Simulation summary

At the PBE0-D3(BJ)/SMD//B3LYP-D4 level, germanium–hydrogen bond hydrolysis in Ge(OH)₃-H by liquid water (3 additional explicit water molecules, pure water, associative mechanism) (remark: this method missed its lab check; ωB97M-V's barriers for Ge and SiGe are far above those from measured etch rates) shows a Gibbs energy barrier at 25 °C (largest rise from the reactants or any minimum reached first) of 133.6 kJ/mol and a log10 of the Eyring rate per bond in s⁻¹ (25 °C, in pure water) of -10.6.
According to r2SCAN-D4/SMD//B3LYP-D4, the aqueous cleavage of the Si-O bond of Si(OCH3)2(CH2OC(O)(CH2CH2CH3))-OCH3 by OH⁻ (with 3 extra explicit water molecules and 1 M etchant, via an associative route) (remark: this method missed its lab check) has a Gibbs energy barrier at 25 °C (largest rise from the reactants or any minimum reached first) of 56.4 kJ/mol and a log10 of the Eyring rate per bond in s⁻¹ (25 °C, 1 mol/L of etchant) of 2.9.
According to PBE0-D3(BJ)/SMD//B3LYP-D4, the Si–O bond-breaking reaction of the SiO₂ model cluster Si(OH)₂F-OSi(OH)₃ with HO₂⁻ (O–O bond retained) in water (with 3 extra explicit water molecules and 1 M etchant, via an associative route) (remark: this method missed its lab check) has a Gibbs energy barrier at 25 °C (largest rise from the reactants or any minimum reached first) of 58.7 kJ/mol and a log10 of the Eyring rate per bond in s⁻¹ (25 °C, 1 mol/L of etchant) of 2.5.
At the ωB97M-V/C-PCM//B3LYP-D4 level, acid hydrolysis of the Ge–O bond in the GeO₂ cluster model Ge(OH)₃-OGeH₃ by aqueous H₃O⁺ (3 added explicit waters, c(etchant) = 1 mol/L, associative path instead of the lowest path located) (remark: this method missed its lab check; probably too high, as the hydronium must stay beside the bond) shows a Gibbs energy barrier at 25 °C (largest rise from the reactants or any minimum reached first) of 57.5 kJ/mol.
At the ωB97M-V/C-PCM//B3LYP-D4 level, the aqueous-phase reaction of H₂F₃⁻ with Si(SiH₃)F₂-SiH₃ (Si cluster model) that breaks the Si-Si bond (3 added explicit waters, c(etchant) = 1 mol/L, associative path instead of the lowest path located) (remark: this method missed its lab check; rough, as a constrained structure stands in for a saddle) shows a Gibbs energy barrier at 25 °C (largest rise from the reactants or any minimum reached first) of 83.8 kJ/mol.
According to PBE0-D3(BJ)/SMD//B3LYP-D4, the aqueous cleavage of the Si-H bond of Si(SiH3)(CH3)(OH)-H (a cluster model of silicon with carbon) by HF (3 further explicit waters, etchant at 1 mol/L, associative path) (remark: this method missed its lab check) has a Gibbs energy barrier at 25 °C (largest rise from the reactants or any minimum reached first) of 69.7 kJ/mol and a log10 of the Eyring rate per bond in s⁻¹ (25 °C, 1 mol/L of etchant) of 0.6.
According to ωB97M-V/SMD//B3LYP-D4, the aqueous cleavage of the Si-O bond of SiH-O at a corner of the cage Si4O6, whose other corners bear H (a cluster model of hydrogen silsesquioxane) by water (3 additional explicit water molecules, pure water, associative pathway, not the lowest one found) (remark: this method missed its lab check; rough, as a constrained structure stands in for a saddle) has a Gibbs energy barrier at 25 °C (largest rise from the reactants or any minimum reached first) of 62.1 kJ/mol.
At the r2SCAN-D4/SMD//B3LYP-D4 level, the aqueous cleavage of the Ge-Si bond of GeH2(OH)-SiH3 (a cluster model of SiGe) by water (3 further explicit waters, in pure water, direct path with no adduct) (remark: this method missed its lab check; ωB97M-V's barriers for Ge and SiGe are far above those from measured etch rates) shows a Gibbs energy barrier at 25 °C (largest rise from the reactants or any minimum reached first) of 160.2 kJ/mol and a log10 of the Eyring rate per bond in s⁻¹ (25 °C, in pure water) of -15.3.
At the r2SCAN-D4/SMD//B3LYP-D4 level, the aqueous cleavage of the Si-O bond of Si(OH)-O at a corner of the prism Si6O9, on the edge between its two triangles, whose other corners bear H (a cluster model of SiO2) by OH⁻ (with 3 extra explicit water molecules and 1 M etchant, via an associative route) (remark: this method missed its lab check) shows a Gibbs energy barrier at 25 °C (largest rise from the reactants or any minimum reached first) of 65.5 kJ/mol and a log10 of the Eyring rate per bond in s⁻¹ (25 °C, 1 mol/L of etchant) of 1.3.
According to PBE0-D3(BJ)/SMD//B3LYP-D4, NH₃ attack on Si(OH)₃-F with Si–F cleavage in water (with 3 extra explicit water molecules and 1 M etchant, via an associative route) (remark: this method missed its lab check) has a Gibbs energy barrier at 25 °C (largest rise from the reactants or any minimum reached first) of 69.4 kJ/mol and a log10 of the Eyring rate per bond in s⁻¹ (25 °C, 1 mol/L of etchant) of 0.6.
According to r2SCAN-D4/SMD//B3LYP-D4, the splitting of the Si–Br bond in SiH₂(SiH₃)–Br (a cluster mimicking Si after halogen-based etching) by molecular water under aqueous conditions (3 additional explicit water molecules, pure water, associative mechanism) (remark: this method missed its lab check; rough, as its top isn't a saddle) has a Gibbs energy barrier at 25 °C (largest rise from the reactants or any minimum reached first) of 24.1 kJ/mol and a log10 of the Eyring rate per bond in s⁻¹ (25 °C, in pure water) of 8.6.
According to r2SCAN-D4/SMD//B3LYP-D4, the reaction of Si(OH)₃-OH with the HF₂⁻ ion in water that breaks the Si-O bond (no further explicit waters, etchant at 1 mol/L, associative path) (remark: this method missed its lab check; with so few waters the separated reactants lie too high, so the etchant seems too reactive) has a Gibbs energy barrier at 25 °C (largest rise from the reactants or any minimum reached first) of 42.3 kJ/mol and a log10 of the Eyring rate per bond in s⁻¹ (25 °C, 1 mol/L of etchant) of 5.4.
At the ωB97M-V/SMD//B3LYP-D4 level, F⁻ attack on a Si(OH)F₂-OSiH₃ cluster representing SiO₂ with Si–O bond rupture in aqueous medium (with 6 extra explicit water molecules and 1 M etchant, via an associative route) (remark: this method missed its lab check) shows a Gibbs energy barrier at 25 °C (largest rise from the reactants or any minimum reached first) of 51.7 kJ/mol, a log10 of the Eyring rate per bond in s⁻¹ (25 °C, 1 mol/L of etchant) of 3.7 and a log10 of the second-order Eyring rate constant per bond in L mol⁻¹ s⁻¹ (25 °C, dilute limit) of 6.9.